First-principles data

* CsThAgPo3 [Cmcm, #63]: HSE06 calculated band gap 1.49 eV
* AcTe3 [Cmcm]: vdW-DF-cx calculated band gap 0.00 eV
* IrMoO6 [P21/c, #14]: r²SCAN calculated band gap 0.00 eV
* InGaAs2 [Pna21, #33]: r²SCAN calculated band gap 0.47 eV [measured: Ga0.5In0.5As (alloy, F-43m): band gap 0.81 eV]